Relaxed structures from a DFT study of CoCl2 adsorbed on Al/Co-terminated CoAl(110) precovered with 5.5 C2H5 per nm²

They can include metastable forms and reference structures, such as a clean host or a free molecule. Learned potentials proposed many of the starting structures, and made any amorphous part.

A slab (Al32C10Cl2Co33H25, net moment 1.6 μB), relaxed in rev-vdW-DF2 with the first 32 atoms held:
102
Lattice="9.8332 0 0 -3.2777 9.2708 0 0 0 22.5" pbc="T T F"
Al 0 0 6
Co 2.458 0 6
Al 4.917 0 6
Co 7.375 0 6
Co -0.819 2.318 6
Al 1.639 2.318 6
Co 4.097 2.318 6
Al 6.555 2.318 6
Al -1.639 4.635 6
Co 0.819 4.635 6
Al 3.278 4.635 6
Co 5.736 4.635 6
Co -2.458 6.953 6
Al 0 6.953 6
Co 2.458 6.953 6
Al 4.917 6.953 6
Co 0.819 1.159 8.007
Al 3.278 1.159 8.007
Co 5.736 1.159 8.007
Al 8.194 1.159 8.007
Al 0 3.477 8.007
Co 2.458 3.477 8.007
Al 4.917 3.477 8.007
Co 7.375 3.477 8.007
Co -0.819 5.794 8.007
Al 1.639 5.794 8.007
Co 4.097 5.794 8.007
Al 6.555 5.794 8.007
Al -1.639 8.112 8.007
Co 0.819 8.112 8.007
Al 3.278 8.112 8.007
Co 5.736 8.112 8.007
Co 2.462 0.002 10.005
Al 4.907 0.013 10.018
Co 7.397 0.01 10.007
Co -0.811 2.308 10.011
Al 1.631 2.322 10.03
Co 4.094 2.328 9.988
Al 6.559 2.326 9.972
Co 0.811 4.625 9.997
Al 8.184 4.627 10.03
Al 3.257 4.656 9.994
Co 5.724 4.662 10.021
Al 4.899 6.949 10.04
Co 7.367 6.932 10.02
Co 2.427 6.978 10
Al -3.274 9.268 10.043
Al -0.027 6.949 10.053
Co 5.706 1.274 11.914
Co 7.236 3.474 11.923
Al 3.236 1.226 12.03
Al 4.846 3.545 12.011
Co 2.432 3.563 11.967
Co -0.922 5.683 12.05
Al 1.493 5.834 12.013
Co 3.902 5.816 12.016
Al -1.648 8.097 12.001
Co 5.695 8.081 12.008
Al 3.292 8.199 11.995
Co 0.819 1.169 12.053
Al 8.223 1.173 12.087
Al -0.006 3.469 12.085
Co 0.806 8.195 12.07
Al 6.492 5.807 12.168
H 5.856 1.598 13.623
C 6.965 1.932 13.595
C 3.673 4.251 13.637
H 6.856 3.061 13.709
H 2.604 3.833 13.739
Co 2.199 7.304 13.824
H 5.572 8.086 13.785
C -0.712 4.689 13.928
H 3.476 5.332 13.874
C 5.922 6.996 13.879
H -0.547 3.582 14.037
C 0.897 0.829 14.08
H 8.071 4.749 14.243
H 5.01 6.55 14.281
Cl 0.632 8.843 14.271
H -1.861 9.149 14.267
H -0.141 0.618 14.361
H -1.835 7.169 14.65
H 1.242 5.161 14.819
H 4.59 2.651 14.875
C 4.449 3.742 14.872
H 5.441 4.215 14.938
H 7.574 0.365 15.029
C 7.462 1.458 14.981
H 2.564 1.938 14.96
H 1.036 2.823 15.021
C 0.168 5.31 15.011
C 6.975 6.954 14.991
C 1.48 1.82 15.082
H 0.002 6.389 15.114
H 8.419 1.927 15.249
H 6.993 5.961 15.466
H 6.731 1.736 15.76
H 3.902 4.015 15.789
Cl 3.177 7.091 15.753
H 6.723 7.678 15.785
H -0.04 4.853 15.997
H 1.316 1.454 16.113

A slab (Al32C10Cl2Co33H25, net moment 1.2 μB), relaxed in rev-vdW-DF2 with the first 32 atoms held:
102
Lattice="9.8332 0 0 -3.2777 9.2708 0 0 0 22.5" pbc="T T F"
Al 0 0 6
Co 2.458 0 6
Al 4.917 0 6
Co 7.375 0 6
Co -0.819 2.318 6
Al 1.639 2.318 6
Co 4.097 2.318 6
Al 6.555 2.318 6
Al -1.639 4.635 6
Co 0.819 4.635 6
Al 3.278 4.635 6
Co 5.736 4.635 6
Co -2.458 6.953 6
Al 0 6.953 6
Co 2.458 6.953 6
Al 4.917 6.953 6
Co 0.819 1.159 8.007
Al 3.278 1.159 8.007
Co 5.736 1.159 8.007
Al 8.194 1.159 8.007
Al 0 3.477 8.007
Co 2.458 3.477 8.007
Al 4.917 3.477 8.007
Co 7.375 3.477 8.007
Co -0.819 5.794 8.007
Al 1.639 5.794 8.007
Co 4.097 5.794 8.007
Al 6.555 5.794 8.007
Al -1.639 8.112 8.007
Co 0.819 8.112 8.007
Al 3.278 8.112 8.007
Co 5.736 8.112 8.007
Co 2.433 0.006 10.016
Al 9.822 0.025 10.035
Al 1.628 2.33 9.994
Co 4.098 2.3 10.002
Al 6.539 2.312 10.038
Co 8.989 2.344 9.996
Al 3.275 4.64 10.036
Co 5.727 4.628 9.996
Co 0.836 4.657 9.994
Al 8.176 4.651 10.012
Co -2.464 6.972 9.996
Al -0.003 6.96 9.971
Co 2.471 6.95 10.034
Al 1.632 9.246 10.026
Co 4.091 9.255 10.034
Al 4.904 6.961 10.051
Co -0.861 5.916 11.919
Co 0.658 8.075 11.929
Al 3.251 1.13 12.034
Co 5.647 1.125 11.99
Al 8.158 1.174 12.016
Co 0.76 1.346 12.008
Co 2.399 3.455 11.966
Al 4.865 3.481 12.022
Al -0.031 3.628 11.978
Al 6.526 5.815 11.982
Co 5.729 8.172 12.013
Co 7.335 3.502 12.05
Al 1.664 5.798 12.11
Co 4.088 5.786 12.073
Al -1.753 8.199 12.12
Al 3.257 8.117 12.188
C 2.192 2.005 13.602
H -0.774 6.222 13.625
C 0.328 6.585 13.591
H 2.205 3.142 13.749
H 0.193 7.702 13.741
H 5.566 1.078 13.755
H 1.106 1.823 13.833
Co 8.762 2.635 13.811
H 5.694 8.194 13.815
C 5.955 0.004 13.897
C 6.825 8.34 13.904
C 4.318 5.805 14.124
H 0.33 0.095 14.283
Cl 6.931 3.744 14.28
H 5.367 6.051 14.334
H 1.779 8.772 14.278
H 3.765 6.7 14.45
H 7.906 0.594 14.748
H 2.866 0.305 14.823
C 2.927 1.404 14.822
H 4.455 3.716 14.785
H 7.353 6.349 14.77
H 3.989 1.679 14.86
C 0.881 6.06 14.93
C 6.963 0.11 15.044
C 3.94 4.649 15.046
H 0.9 4.961 14.954
C -2.534 7.415 15.033
H 2.867 4.435 15.054
H 1.89 6.441 15.134
H -1.538 7.718 15.388
H 3.939 8.392 15.457
H 2.445 1.762 15.746
Cl -0.193 2.447 15.794
H 0.231 6.379 15.764
H 6.554 0.718 15.87
H 6.619 7.506 15.899
H 4.233 4.885 16.087

A slab (Al32C10Cl2Co33H25, net moment 1.3 μB), relaxed in rev-vdW-DF2 with the first 32 atoms held:
102
Lattice="9.8332 0 0 -3.2777 9.2708 0 0 0 22.5" pbc="T T F"
Al 0 0 6
Co 2.458 0 6
Al 4.917 0 6
Co 7.375 0 6
Co -0.819 2.318 6
Al 1.639 2.318 6
Co 4.097 2.318 6
Al 6.555 2.318 6
Al -1.639 4.635 6
Co 0.819 4.635 6
Al 3.278 4.635 6
Co 5.736 4.635 6
Co -2.458 6.953 6
Al 0 6.953 6
Co 2.458 6.953 6
Al 4.917 6.953 6
Co 0.819 1.159 8.007
Al 3.278 1.159 8.007
Co 5.736 1.159 8.007
Al 8.194 1.159 8.007
Al 0 3.477 8.007
Co 2.458 3.477 8.007
Al 4.917 3.477 8.007
Co 7.375 3.477 8.007
Co -0.819 5.794 8.007
Al 1.639 5.794 8.007
Co 4.097 5.794 8.007
Al 6.555 5.794 8.007
Al -1.639 8.112 8.007
Co 0.819 8.112 8.007
Al 3.278 8.112 8.007
Co 5.736 8.112 8.007
Al 0.006 0.002 10.037
Al 4.901 0.017 10.011
Co 7.395 0.02 9.993
Co -0.81 2.305 10.01
Al 1.634 2.321 10.04
Co 4.092 2.338 9.998
Al 6.554 2.326 9.97
Co 0.823 4.625 10.01
Co 5.713 4.646 10.019
Al 8.185 4.62 10.028
Al 3.269 4.665 10.036
Co 7.375 6.935 10.005
Co 2.428 6.976 10.003
Al 4.902 6.961 10
Co -0.824 9.261 10.006
Al -0.022 6.941 10.061
Co 5.699 1.291 11.913
Co 7.22 3.442 11.93
Al 3.243 1.194 11.997
Co 2.448 3.552 12.014
Al 1.567 5.817 12.034
Co 4.036 5.964 12.036
Al -1.672 8.086 12.033
Co 5.684 8.092 11.966
Al 3.26 8.258 11.976
Co 0.826 1.167 12.073
Al 8.23 1.162 12.101
Al -0.017 3.471 12.053
Al 4.805 3.566 12.107
Co -0.909 5.676 12.051
Al 6.533 5.771 12.053
Co 0.798 8.168 12.061
H 5.803 1.587 13.631
C 6.907 1.932 13.594
C 5.479 6.705 13.614
H 5.517 7.857 13.711
H 6.793 3.044 13.766
H 2.375 3.596 13.846
Co 2.214 7.281 13.816
C 3.493 3.822 13.896
C -0.713 4.62 13.903
H 4.411 6.556 13.897
H -0.368 3.554 14.009
C 1.147 1.213 14.115
H 8.072 4.505 14.198
H 3.501 4.861 14.24
H 2.202 1.455 14.31
Cl 0.593 8.7 14.264
H 0.617 2.104 14.495
H -1.962 8.382 14.715
H 4.136 1.903 14.834
H 1.114 5.391 14.848
C 6.261 6.161 14.828
H 7.336 6.369 14.769
H 7.497 0.271 14.912
C 7.468 1.371 14.918
H 6.127 5.073 14.925
C 0.8 0.033 15.018
C 4.081 2.98 15.037
C 0.029 5.339 15.027
H 6.282 9.085 15.042
H 8.474 1.753 15.131
H -0.323 6.37 15.162
H 5.095 3.318 15.299
H 5.866 6.618 15.749
H 6.816 1.662 15.759
Cl 3.07 7.02 15.808
H 3.463 3.117 15.942
H -0.11 4.806 15.986
H 1.117 0.238 16.058

A slab (Al32C10Cl2Co33H25, net moment 2.3 μB), relaxed in rev-vdW-DF2 with the first 32 atoms held:
102
Lattice="9.8332 0 0 -3.2777 9.2708 0 0 0 25" pbc="T T F"
Al 0 0 6
Co 2.458 0 6
Al 4.917 0 6
Co 7.375 0 6
Co -0.819 2.318 6
Al 1.639 2.318 6
Co 4.097 2.318 6
Al 6.555 2.318 6
Al -1.639 4.635 6
Co 0.819 4.635 6
Al 3.278 4.635 6
Co 5.736 4.635 6
Co -2.458 6.953 6
Al 0 6.953 6
Co 2.458 6.953 6
Al 4.917 6.953 6
Co 0.819 1.159 8.007
Al 3.278 1.159 8.007
Co 5.736 1.159 8.007
Al 8.194 1.159 8.007
Al 0 3.477 8.007
Co 2.458 3.477 8.007
Al 4.917 3.477 8.007
Co 7.375 3.477 8.007
Co -0.819 5.794 8.007
Al 1.639 5.794 8.007
Co 4.097 5.794 8.007
Al 6.555 5.794 8.007
Al -1.639 8.112 8.007
Co 0.819 8.112 8.007
Al 3.278 8.112 8.007
Co 5.736 8.112 8.007
Al 4.906 0.013 10.04
Co 7.359 0.002 9.983
Al 9.819 0.007 9.979
Co -0.815 2.33 9.99
Al 1.625 2.317 10.036
Co 4.082 2.332 10.006
Al 6.533 2.329 10.022
Al -1.626 4.647 10.022
Co 0.831 4.638 10.024
Co 5.737 4.647 10.002
Al 0 6.937 9.995
Co 2.466 6.947 10.021
Co 7.369 6.941 10.007
Al 4.914 6.956 10.037
Co -0.828 9.263 9.989
Al 3.284 4.647 10.082
Co 7.371 3.521 11.927
Co 0.705 8.097 11.946
Co 5.681 8.243 11.94
Co 0.706 1.119 11.973
Al 3.232 1.135 12.035
Al 8.085 1.232 11.995
Co -0.823 5.853 12.003
Al -1.716 8.129 12.011
Co 5.677 1.191 12.071
Co 2.391 3.388 12.055
Al -0.006 3.497 12.12
Al 4.881 3.51 12.067
Al 1.692 5.805 12.094
Al 6.546 5.802 12.12
Co 4.153 5.913 12.078
Al 3.231 8.187 12.066
C 0.539 6.729 13.624
H 0.36 7.886 13.595
C -2.904 8.927 13.62
H 5.841 8.598 13.747
H 0.287 0.772 13.795
H -0.518 6.363 13.831
C 6.054 0.695 14.048
C 1.601 3.531 13.966
C 5.073 5.858 13.981
H 6.171 6.063 14.117
H 0.527 3.743 14.204
H 2.076 4.49 14.206
H 2.877 8.887 14.303
H 5.047 0.947 14.426
H 4.643 6.775 14.417
H 5.118 3.706 14.497
H 8.141 1.164 14.594
H 7.042 2.543 14.723
H 2.392 6.575 14.847
C 7.107 1.453 14.86
H 3.117 2.215 14.866
C 4.793 4.679 14.913
H -2.121 7.268 14.861
C -2.158 8.367 14.854
H -1.124 8.739 14.911
H 1.459 1.603 15.009
C 2.067 2.512 15.01
C 1.298 6.592 14.973
H 3.729 4.598 15.155
H 0.99 5.689 15.512
H 1.061 7.449 15.626
H -2.671 8.672 15.781
H 7.006 1.242 15.94
H 5.334 4.806 15.869
H 1.981 2.947 16.023
Cl -1.142 4.278 16.608
Co 7.302 5.564 17.502
Cl 5.832 6.927 18.057

A slab (Al32C10Co32H25), relaxed in rev-vdW-DF2 with the first 32 atoms held:
99
Lattice="9.8332 0 0 -3.2777 9.2708 0 0 0 22.5" pbc="T T F"
Al 0 0 6
Co 2.458 0 6
Al 4.917 0 6
Co 7.375 0 6
Co -0.819 2.318 6
Al 1.639 2.318 6
Co 4.097 2.318 6
Al 6.555 2.318 6
Al -1.639 4.635 6
Co 0.819 4.635 6
Al 3.278 4.635 6
Co 5.736 4.635 6
Co -2.458 6.953 6
Al 0 6.953 6
Co 2.458 6.953 6
Al 4.917 6.953 6
Co 0.819 1.159 8.007
Al 3.278 1.159 8.007
Co 5.736 1.159 8.007
Al 8.194 1.159 8.007
Al 0 3.477 8.007
Co 2.458 3.477 8.007
Al 4.917 3.477 8.007
Co 7.375 3.477 8.007
Co -0.819 5.794 8.007
Al 1.639 5.794 8.007
Co 4.097 5.794 8.007
Al 6.555 5.794 8.007
Al -1.639 8.112 8.007
Co 0.819 8.112 8.007
Al 3.278 8.112 8.007
Co 5.736 8.112 8.007
Al -0.003 0.019 10.023
Al 1.635 2.331 9.983
Co 4.095 2.306 10.019
Al 6.532 2.312 10.018
Co 9.003 2.331 9.961
Co 0.832 4.649 9.996
Co 5.704 4.644 9.98
Al 8.174 4.65 9.992
Co -2.461 6.965 10.008
Al -0.001 6.953 9.984
Co 2.473 6.955 10.04
Co -0.832 9.269 10.016
Al 1.636 9.256 10.046
Co 4.093 9.257 10.03
Al 3.273 4.641 10.062
Al 4.91 6.964 10.064
Co 0.77 1.337 11.945
Co 7.32 3.505 11.915
Co -0.853 5.872 11.945
Co 0.673 8.075 11.943
Co 5.646 1.167 12.032
Al 8.162 1.238 12.001
Co 2.347 3.445 11.989
Al -0.113 3.576 11.988
Al 6.538 5.791 12.02
Co 5.73 8.217 12.005
Al 3.225 1.138 12.066
Al 4.872 3.495 12.066
Al 1.655 5.79 12.098
Co 4.104 5.824 12.112
Al -1.742 8.178 12.129
Al 3.266 8.167 12.195
H -0.777 6.219 13.619
C 0.344 6.525 13.634
C 2.02 2.024 13.662
H 5.484 1.077 13.814
H 2.077 3.158 13.797
H 5.748 8.334 13.804
C 6.07 0.101 13.931
H 0.928 1.84 13.854
H 0.249 7.627 13.851
C 6.882 8.265 13.909
C 4.16 5.955 14.151
H -2.729 9.252 14.331
H 4.885 6.734 14.403
H 2.024 8.725 14.383
H 3.194 6.37 14.473
H 7.968 1.026 14.59
H 7.087 6.174 14.642
H 2.767 0.306 14.833
H 5.436 4.272 14.765
H 1.376 4.902 14.773
C 2.785 1.407 14.856
H 3.84 1.716 14.876
H 3.697 3.948 14.902
C 0.846 5.853 14.939
C 7.15 0.394 14.979
C 4.461 4.73 15.014
C 7.18 7.217 14.991
H -1.63 7.34 15.376
H 4.325 8.738 15.364
H 1.528 6.518 15.487
H -0.006 5.635 15.605
H 6.72 0.935 15.841
H 2.332 1.727 15.811
H 6.498 7.33 15.853
H 4.494 4.999 16.088
